r2SCAN + Boltzmann transport gives C1-structure CoSi2(111) with Si termination and one F adatom per simulation cell (as-cut d_12 = 0.77 Å, second layer (Co), 147 Å² surface cell) (remark: this method missed its lab check on pure metals) a 1 − p, with p the Fuchs specularity parameter (0 for specular reflection) of 0.428, a surface-scattering contribution to the resistivity–thickness product per surface, thick-film limit of 8.09 μΩ cm nm, a diffuse scattering cross-section per defect, σ_diff of 16.9 Å² and an increase in ρt over the clean surface, normalized to 1 defect per nm² of 3.18 μΩ cm nm.